formula & space group & theory & remark & energy of mixing ΔE_mix (reference states: LaSc2In3 and LaSc2Ga3, both in space group P4/mmm) [meV/atom] \\
\hline
GaIn2LaSc2 & I4/mmm & WC & doubtful: it includes the strain energy of another functional's geometry & 22.74 \\